First-principles data

amorphous In-Ga-Zn oxide (In:Ga:Zn = 1:1:2), O atom (bonded to 2 In, 1 Ga and 1 Zn; 3.18 Å from the defect) at an O vacancy holding two H (charge 0; as two H on metals; the missing O was bonded to 2 In and 2 Zn; nearest metals Zn at 2.1 Å, Zn at 2.2 Å, In at 2.2 Å, In at 2.5 Å and Zn at 3.5 Å); LAK on r2SCAN geometries (remark: such values missed their lab check; a learned potential made the glass); NQCC C_Q for ¹⁷O: -1.56 MHz
InGaZnO4 in a low-density amorphous state at 5.53 g/cm³, O atom (bonded to 1 In, 1 Ga and 2 Zn at 1.89 to 2.42 Å), defect-free, melt-quenched sample 1; r2SCAN with semicore states (remark: such values missed their lab check; a learned potential made the glass); NQCC C_Q for ¹⁷O: -3.09 MHz
a-In–Ga–Zn–O with cation ratio In:Ga:Zn = 2:1:1, O atom (bonded to 1 Ga and 2 Zn at 1.82 to 2.00 Å), defect-free, melt-quenched sample 1; LAK on r2SCAN geometries (remark: such values missed their lab check; a learned potential made the glass); NQCC C_Q for ¹⁷O: -4.43 MHz
a-In–Ga–Zn–O with cation ratio In:Ga:Zn = 1:3:6, O atom (bonded to 1 Ga and 2 Zn; to 2 Ga and 2 Zn without the defect; 1.87 Å from the defect) at interstitial H (charge -1; as a hydroxyl; nearest metals Ga at 2.3 Å, Zn at 2.4 Å, Zn at 2.5 Å, Zn at 2.6 Å and Zn at 2.6 Å); LAK on r2SCAN geometries (remark: such values missed their lab check; a learned potential made the glass; metals trap two of the electrons, and in HSE06 such forms are almost never as stable as charge +1; includes a lasting rearrangement of the glass); NQCC C_Q for ¹⁷O: 4.38 MHz
a-In–Ga–Zn–O with cation ratio In:Ga:Zn = 1:2:1, O atom (bonded to 1 In and 2 Ga; 3.57 Å from the defect) at an O vacancy (charge 0; the missing O was bonded to 1 In and 2 Ga; nearest metals In at 1.6 Å, Ga at 1.7 Å, Ga at 2.9 Å, In at 3.1 Å and Zn at 3.4 Å); LAK on r2SCAN geometries (remark: such values missed their lab check; a learned potential made the glass; includes a lasting rearrangement of the glass); NQCC C_Q for ¹⁷O: 3.33 MHz
amorphous In-Ga-O with In:Ga = 1:2, O atom (bonded to 3 Ga; 2.84 Å from the defect) at an O vacancy holding one H (charge -1; as H on metal; the missing O was bonded to 2 In and 1 Ga; nearest metals Ga at 1.5 Å, In at 2.0 Å, In at 2.4 Å, Ga at 3.0 Å and Ga at 3.4 Å); LAK on r2SCAN geometries (remark: such values missed their lab check; a learned potential made the glass; metals trap two of the electrons, and in HSE06 such forms are almost never as stable as charge +1); NQCC C_Q for ¹⁷O: 5.87 MHz
a-In–Ga–Zn–O with cation ratio In:Ga:Zn = 5:1:6, O atom (bonded to 1 In and 2 Zn; to 1 In and 3 Zn without the defect; 2.78 Å from the defect) at interstitial H (charge -1; as H on metal; nearest metals Zn at 1.7 Å, Zn at 1.8 Å, In at 2.6 Å, In at 2.9 Å and Ga at 3.0 Å); HSE06 on r2SCAN geometries (remark: such values missed their lab check; a learned potential made the glass; usually not the lowest form at this charge; the sign means little, as η is near 1); NQCC C_Q for ¹⁷O: 5.25 MHz
a-In–Ga–Zn–O with cation ratio In:Ga:Zn = 1:1:4, O atom (bonded to 1 In, 1 Ga and 2 Zn at 1.84 to 2.38 Å) (the higher in coupling of 2 such), defect-free, melt-quenched sample 2; LAK on r2SCAN geometries (remark: such values missed their lab check; a learned potential made the glass); NQCC C_Q for ¹⁷O: 3.28 MHz
amorphous In-Ga oxide (In:Ga = 1:1), O atom (bonded to 1 In and 2 Ga; 2.78 Å from the defect) at an O vacancy (charge +2; the missing O was bonded to 1 In and 2 Ga; nearest metals Ga at 1.7 Å, Ga at 1.8 Å, In at 2.1 Å, Ga at 3.0 Å and Ga at 3.2 Å); HSE06 on r2SCAN geometries (remark: such values missed their lab check; a learned potential made the glass); NQCC C_Q for ¹⁷O: 4.97 MHz
a-In–Ga–Zn–O with cation ratio In:Ga:Zn = 2:2:1, O atom (bonded to 3 In; 2.68 Å from the defect) at interstitial H (charge -1; as H on metal; nearest metals Zn at 1.6 Å, In at 2.1 Å, Ga at 2.7 Å, In at 2.8 Å and In at 3.3 Å); DFT (r2SCAN) (remark: such values missed their lab check; a learned potential made the glass; usually not the lowest form at this charge; includes a lasting rearrangement of the glass); NQCC C_Q for ¹⁷O: 5.80 MHz; asymmetry η_Q of the quadrupole coupling tensor: 0.22
amorphous In-Zn-O with In:Zn = 2:1, O atom (bonded to 3 In; 3.06 Å from the defect) at interstitial H (charge -1; as a hydroxyl; nearest metals In at 2.5 Å, In at 2.8 Å, In at 2.8 Å, In at 3.1 Å and In at 3.4 Å); DFT (r2SCAN) (remark: such values missed their lab check; a learned potential made the glass; metals trap two of the electrons, and in HSE06 such forms are almost never as stable as charge +1; includes a lasting rearrangement of the glass); NQCC C_Q for ¹⁷O: 3.29 MHz; asymmetry η_Q of the quadrupole coupling tensor: 0.41
a-Ga2O3, O atom (bonded to 3 Ga at 1.84 to 1.99 Å), defect-free, melt-quenched sample 4; r2SCAN with semicore states (remark: such values missed their lab check; a learned potential made the glass); NQCC C_Q for ¹⁷O: 5.27 MHz